DFT results

1. trigonal InGeO3 in P-31m: HSE06 hybrid DFT electronic permittivity 3.62, refractive index 1.90, birefringence 0.069, reflectance below the gap 0.097, electronic polarisability 8.11 Å³ per formula unit
2. monoclinic Ho2Na2B2TeO10 in P21/c: r2SCAN meta-GGA electronic permittivity 3.18, ionic permittivity 6.35, refractive index 1.78, birefringence 0.027, reflectance below the gap 0.079, electronic polarisability 20.4 Å³ per formula unit